We ran HSE06 on V_P in gallium monophosphide (M_tot = 0 μ_B at q = +1, M_tot = 1 μ_B at q = 0) (remark: one charge is never the lowest (negative U)) and found that its trap level Et − Ev (1+/0) is 1.30 eV and its trap depth Ec − Et (1+/0) is 0.96 eV. When calcium adatom on a free-standing trigonal-prismatic (2H) WS2 monolayer is calculated with r2SCAN+rVV10 (remark: such values missed their lab check), the trap level Et − Ev (2+/1+) is 0.43 eV, the trap depth Ec − Et (2+/1+) is 1.54 eV and the ε(+2/+1) − E_vac is -5.52 eV. We ran DD-RSH-CAM on Ti_Al in tetragonal Al2SbAs in P-4m2, no. 115 (ordered phase of the alloy) (remark: spin-orbit coupling matters here, and is left out; less sure for a partly filled d or f shell; this method missed its lab check) and found that its trap level Et − Ev (0/1−) is 1.09 eV and its trap depth Ec − Et (0/1−) is 0.34 eV. We ran dielectric-dependent range-separated hybrid r2SCAN on Si-for-Se substitution in a freestanding 1T-phase ZrSe2 monolayer (remark: depends on the cell's size; one charge is never the lowest in HSE06 (negative U); a charge is only barely stable; such values missed their lab check) and found that its trap level Et − Ev (0/1−) is 1.26 eV, its trap depth Ec − Et (0/1−) is 0.56 eV and its ε(0/-1) − E_vac is -5.23 eV. We ran r2SCAN+rVV10 on r2SCAN geometries on amorphous GeSe with one added Ni atom (ensemble mean over amorphous models, lowest-energy site in each) (remark: not checked against measurements; a learned potential made the glass; charge or spin leaves the guest in some cells; inside a band) and found that its trap level Et − Ev (3+/2+) is -0.22 eV. When Se_O in monoclinic zirconium(IV) oxide (3-fold Zr-coordinated O site, mean distance 2.09 Å, total magnetic moment 1 μB for q = +1 and 0 μB for q = 0) is calculated with HISS (remark: it has rearranged away from the named sites; one charge is never the lowest (negative U); this method missed its lab check), the trap level Et − Ev (1+/0) is 2.50 eV and the trap depth Ec − Et (1+/0) is 3.64 eV. We ran r²SCAN on the O_i-Al_Ga complex in monoclinic indium gallium zinc oxide in P2/m, no. 10 (cation-ordered cell, M = 1 μB at charge -1, M = 0 μB at charge -2, metastable structure in charge state -2) (remark: one charge is never the lowest (negative U); the pair isn't bound at some charges; this method missed its lab check) and found that its trap level Et − Ev (1−/2−) is 1.53 eV and its trap depth Ec − Et (1−/2−) is 0.27 eV. We ran G0W0@r2SCAN + r2SCAN relaxation energies on Ir_Ba in tetragonal barium metatitanate in P4mm, no. 99 (remark: the perfect host is probably unstable at 0 K; spin-orbit coupling matters here, and is left out; less sure for a partly filled d or f shell; an unsure finite-size correction; a charge may not be stable; the host's gap is unsure; not converged with the cell's size; not checked against measurements) and found that its trap level Et − Ev (5+/4+) is 0.46 eV. We ran DD-r2SCAN on the K_i-C_O complex in quartz (silicon(IV) oxide) in P3221, no. 154 (M_tot = 1 μ_B at q = 0, M_tot = 0 μ_B at q = -1) and found that its trap level Et − Ev (0/1−) is 6.06 eV and its trap depth Ec − Et (0/1−) is 4.52 eV. We ran HSE06 on the C_i-Mg_Si complex in 4H-carborundum in P63mc, no. 186 (quasi-cubic (k) Si site, total magnetic moment 0 μB for q = +2 and 1 μB for q = +1, metastable configuration for q = +2) (remark: it has rearranged away from the named sites; the same atoms are lower as another defect) and found that its trap level Et − Ev (2+/1+) is 0.37 eV and its trap depth Ec − Et (2+/1+) is 2.77 eV. We ran DD-RSH-CAM on In on Nb's site in B-Nb2O5 in C2/c and found that its trap level Et − Ev (0/1−) is 1.61 eV and its trap depth Ec − Et (0/1−) is 3.21 eV. When interstitial N in rock-salt PbSe in Fm-3m is calculated with HSE06 (remark: a lower state may be missing; spin-orbit coupling matters here, and is left out; may be too deep; this method missed its lab check), the trap level Et − Ev (0/1−) is 0.01 eV and the trap depth Ec − Et (0/1−) is 0.71 eV. When Mg_C in cubic carbon in Fd-3m, no. 227 (M_tot = 2 μ_B at q = 0, M_tot = 1 μ_B at q = -1) is calculated with DD-r2SCAN, the trap level Et − Ev (0/1−) is 2.24 eV and the trap depth Ec − Et (0/1−) is 3.35 eV. When Ba_As in monoclinic diarsenic triselenide in C2/m, no. 12 (4i lattice site, nearest-neighbour shell of 6 Se atoms, mean separation 2.68 Å) is calculated with r2SCAN+rVV10 with HSE06 band edges (remark: this method missed its lab check), the trap level Et − Ev (1+/1−) is 0.21 eV and the trap depth Ec − Et (1+/1−) is 0.85 eV. When Sb_Si in sinoite (disilicon dinitride oxide) (M_tot = 1 μ_B at q = -2, M_tot = 0 μ_B at q = -3, metastable state at q = -3) is calculated with HISS (remark: one charge is never the lowest (negative U); the same atoms are lower as another defect; this method missed its lab check), the trap level Et − Ev (2−/3−) is 6.17 eV and the trap depth Ec − Et (2−/3−) is 1.26 eV. When Ca_La in rhombohedral perovskite lanthanum aluminium oxide (M_tot = 2 μ_B at q = +1, M_tot = 1 μ_B at q = 0) is calculated with HSE06, the trap level Et − Ev (1+/0) is 0.13 eV and the trap depth Ec − Et (1+/0) is 5.33 eV. We ran r2SCAN+rVV10 with HSE06 band edges on W_Sb in orthorhombic diantimony triselenide (at the 4c position, 5 × Se at ⟨d⟩ = 2.84 Å) (remark: spin-orbit coupling matters here, and is left out; less sure for a partly filled d or f shell; a charge may not be stable) and found that its trap level Et − Ev (1−/2−) is 1.20 eV and its trap depth Ec − Et (1−/2−) is 0.21 eV. We ran rev-vdW-DF2 on interstitial Te inside the layer in free-standing monolayer 2H-MoTe2 (remark: the same atoms are lower as another defect; such values missed their lab check) and found that its trap level Et − Ev (1+/0) is 0.38 eV and its trap depth Ec − Et (0/1−) is -0.01 eV. When the Ta_Hf-Ga_Hf complex in hafnium zirconate in Pc, no. 7 (atomically ordered alloy, global-minimum geometry for each charge state q) is calculated with DD-r2SCAN (remark: not checked against measurements), the trap level Et − Ev (0/1−) is 5.31 eV, the d(ET − EV)/dp, 0/-1 level is 19 meV/GPa and the d[EC − ε(0/-1)]/dP is -5 meV/GPa. We ran HSE06 on the Ti_Hf-Al_Hf complex in orthorhombic hafnium(IV) oxide in Pca21, no. 29 (most stable geometry for each charge state) (remark: the pair may not be bound; not checked against measurements) and found that its trap level Et − Ev (2−/3−) is 5.31 eV, its d(ET − EV)/dp, -2/-3 level is 23 meV/GPa and its d[EC − ε(-2/-3)]/dP is -14 meV/GPa. We ran DD-PBE0 on r2SCAN geometries on interstitial Sn in Si-rich a-SiN:H (13 at.% H) (ensemble mean over amorphous models, lowest-energy site in each) (remark: not checked against measurements; the glass is a bond-switching model) and found that its trap level Et − Ev (2+/0) is 1.33 eV. When Au_i in 1T-hafnium(IV) sulfide in P-3m1, no. 164 is calculated with HSE06 (remark: not converged with the cell's size; a lower state may be missing; spin-orbit coupling matters here, and is left out; less sure for a partly filled d or f shell; a charge may not be stable; this method missed its lab check), the trap level Et − Ev (3+/2+) is 0.39 eV and the trap depth Ec − Et (3+/2+) is 1.48 eV. We ran dielectric-dependent range-separated hybrid r2SCAN on Si on B's site beside an adatom of H in free-standing monolayer h-BN (remark: a charge is only barely stable; such values missed their lab check) and found that its trap level Et − Ev (1+/0) is 0.05 eV and its ε(+1/0) − E_vac is -7.79 eV. We ran HSE06 on Sc_B in cubic boron monoarsenide in F-43m, no. 216 (most stable geometry for each charge state) (remark: not checked against measurements) and found that its trap level Et − Ev (1+/0) is 0.15 eV, its d(ET − EV)/dp, +1/0 level is -11 meV/GPa and its d[EC − ε(+1/0)]/dP is 4 meV/GPa.